When the (1 0 0) face of BaMgS₂ (space group Pnma, #62) (10.7 Å film) is calculated with r2SCAN+SOC, the electron affinity is 3.40 eV.